Crystal  Symmetry  Case  Method  Remark  Result
hexagonal Ta4AuAlC2  P-6m2  -  DFT (r2SCAN)  -  EFG V_zz (Au) -39.1 ×10²¹ V/m²; EFG asymmetry (Au) 0.00; magnitude of e²qQ/h at the Au site 517 MHz; highest Au NQR frequency 259 MHz
orthorhombic La5SnBi2  Pbam  -  r2SCAN+rVV10  -  ⟨q_Bader⟩(La) 1.08 e; ⟨q_Bader⟩(Sn) -1.90 e; ⟨q_Bader⟩(Bi) -1.75 e
Li4GeO4  Cmcm  Al on Ge's site, in the growth that favours it most  r2SCAN with HSE06 band edges  further charges may be stable  formation energy in the 0 charge state with the Fermi level at the valence band maximum 0.97 eV; formation energy in the -1 charge state with the Fermi level at the valence band maximum 3.31 eV
cubic MoMnSb  F-43m  -  DFT (r2SCAN)  The state that began with all its spins parallel has lost its moments, and lies 5.6 meV per spin above this order in r2SCAN, which is far less than parallel spins do in the model. So its spins don't follow the model, and none of these values can be relied on  lowest magnon velocity 18 km s⁻¹
triclinic BaRuO4F  P-1  -  DFT (r2SCAN)  -  effective mass of electrons 6.70 m₀
orthorhombic Y3Au4Sn2Si2  Immm  -  DFT (r2SCAN)  -  EFG V_zz (Au) -10.2 ×10²¹ V/m²; EFG asymmetry (Au) 0.05; magnitude of e²qQ/h at the Au site 135 MHz; highest Au NQR frequency 67.3 MHz
In0.6875Al0.125Ga0.1875As0.6875Sb0.3125/InAs0.5625P0.125Sb0.3125 interface on a (001) GaSb substrate  -  -  HSE06 + spin-orbit coupling  -  CBO (InAs0.5625P0.125Sb0.3125 relative to In0.6875Al0.125Ga0.1875As0.6875Sb0.3125) -0.152 eV; theoretical band gap of InAs0.5625P0.125Sb0.3125 0.125 eV
tetragonal Ta5Mo4Ir  P4/mmm  193Ir nuclear gamma resonance (NGR) spectrum  DFT (r2SCAN)  -  Ir quadrupole splitting -4.27 mm/s; EFG V_zz (Ir) -27.7 ×10²¹ V/m²; EFG asymmetry (Ir) 0.00
monoclinic Mn(SeO4)2  C2/m  -  r2SCAN+rVV10  -  square root of the a-axis mean-square displacement of O at 298 K 0.137 Å; √⟨u_b²⟩ of O at 298 K 0.168 Å; u_rms of O along c at 298 K 0.114 Å
orthorhombic Mn2Al  Cmcm  -  r2SCAN + spin-orbit coupling  -  magnetocrystalline anisotropy K 0.19 MJ/m³; magneto-crystalline anisotropy energy E_MCA 0.025 meV per magnetic atom
monoclinic FeZn5  Cm  -  r2SCAN + spin-orbit coupling  -  μ_orb of Fe (spins ∥ b) 0.069 Bohr magnetons; orbital contribution to the Fe magnetic moment with spins oriented along [−0.23 0 1] 0.057 Bohr magnetons
cubic SrScIr4  F-43m  -  DFT (r2SCAN)  -  EFG V_zz (Ir) -22.3 ×10²¹ V/m²; EFG asymmetry (Ir) 0.00; magnitude of e²qQ/h at the Ir site 439 MHz; highest Ir NQR frequency 220 MHz
hexagonal Ba3IrN3  P63/m  -  DFT (r2SCAN)  -  EFG V_zz (Ir) 3.60 ×10²¹ V/m²; EFG asymmetry (Ir) 0.00
Sr2CuO3  Immm  -  r2SCAN shifted to the HSE06 gap  -  V-number 9.3
cubic InIr4Te8  F-43m  -  r2SCAN+rVV10  -  EFG V_zz (Ir) -10.2 ×10²¹ V/m²; EFG asymmetry (Ir) 0.00; magnitude of e²qQ/h at the Ir site 201 MHz; highest Ir NQR frequency 101 MHz
Ba3ZnIn  P21/c  -  DFT (r2SCAN)  -  EFG V_zz (Zn) 4.05 ×10²¹ V/m²; EFG asymmetry (Zn) 0.90; magnitude of e²qQ/h at the Zn site 12.0 MHz; highest Zn NQR frequency 3.22 MHz; EFG V_zz (In) 5.72 ×10²¹ V/m²; EFG asymmetry (In) 0.99
cubic CaNi4In  F-43m  -  DFT (r2SCAN)  -  Curie transition temperature 35 K; mean-field transition temperature T_MF 61 K; Curie-Weiss temperature θ_CW 61 K; energy width of the spin-wave spectrum 304 meV
tetragonal Hf2FeCoIr2In2  P-4m2  -  DFT (r2SCAN)  -  occupation n_5d per Hf atom 3.1; occupied Hf 5d band centre relative to E_F -2.81 eV; occupation n_3d per Fe atom 6.8; occupied Fe 3d band centre relative to E_F -2.27 eV; occupation n_3d per Co atom 7.8; occupied Co 3d band centre relative to E_F -2.10 eV
Ir2PdZn9  P4/mmm  193Ir Mössbauer spectrum  DFT (r2SCAN)  -  Ir quadrupole splitting -0.34 mm/s; EFG V_zz (Ir) -2.20 ×10²¹ V/m²; EFG asymmetry (Ir) 0.00
orthorhombic Cr5Rh6Zn  Immm  -  DFT (r2SCAN)  -  energy above the hull (EAH) 34 meV per atom
monoclinic La3AuC  C2/m  -  DFT (r2SCAN)  -  La–C nearest-neighbor distance 2.60 Å; nearest-neighbour spacing d(Au–Au) 3.02 Å
orthorhombic PdCu5Ga2  Pbam  -  DFT (r2SCAN)  -  lowest-energy plasmon 15.29 eV
orthorhombic NiPtO4  Cmmm  -  r2SCAN+U  -  EFG V_zz (Ni) -0.86 ×10²¹ V/m²; EFG asymmetry (Ni) 0.24; magnitude of e²qQ/h at the Ni site 3.36 MHz; highest Ni NQR frequency 1.70 MHz
hexagonal Ca3Mn(SO4)2(OH)6·3H2O  P63/mmc  -  r2SCAN + spin-orbit coupling  -  magnetocrystalline anisotropy K -0.0002 MJ/m³; magneto-crystalline anisotropy energy E_MCA -0.0004 meV per magnetic atom
rhombohedral BaNiIrGa  R3m  193Ir nuclear gamma resonance (NGR) spectrum  DFT (r2SCAN)  -  Ir quadrupole splitting 1.64 mm/s; EFG V_zz (Ir) 10.6 ×10²¹ V/m²; EFG asymmetry (Ir) 0.00
orthorhombic NiRh2F11  Iba2  -  r2SCAN+U+rVV10  -  J_s 0.31 T
orthorhombic Pd2PtSi  Fmmm  -  DFT (r2SCAN)  -  EFG V_zz (Pt) -15.6 ×10²¹ V/m²; EFG asymmetry (Pt) 0.85
rhombohedral Cs2Mg3ScF12  R-3m  -  DFT (r2SCAN)  -  spin wave stiffness parameter D_sw 238 meV Å²; exchange stiffness 0.33 pJ/m
chalcopyrite BeGeP2  -  antisite Ge on the P sublattice  hybrid DFT (HSE06)  -  (+/0) thermodynamic transition level above the valence band edge 0.02 eV; (+/0) thermodynamic transition level below the conduction band edge 1.59 eV; (0/-) thermodynamic transition level above the valence band edge 0.57 eV; (0/-) thermodynamic transition level below the conduction band edge 1.04 eV
KCr4VSe8  P-1  -  DFT (r2SCAN)  -  EFG V_zz (K) 1.54 ×10²¹ V/m²; EFG asymmetry (K) 0.82; magnitude of e²qQ/h at the K site 2.24 MHz; highest K NQR frequency 1.24 MHz; EFG V_zz (V) -6.56 ×10²¹ V/m²; EFG asymmetry (V) 0.33
orthorhombic MnRhPt3  Cmcm  -  DFT (r2SCAN)  -  EFG V_zz (Rh) -0.97 ×10²¹ V/m²
rhombohedral CaZr(SO4)3  R3c  O vacancy defect, site 18b at 0.03 0.21 0.56, in the growth that favours it most  r2SCAN with HSE06 band edges  further charges may be stable  formation energy in the +2 charge state with the Fermi level at the valence band maximum -2.74 eV